| Formula | Space group | Theory | Volume per atom [A^3/atom] |
|---|---|---|---|
| Al$_{2}$TaTi | P4/mmm, no. 123 | GGA-PBEsol | 16.1 |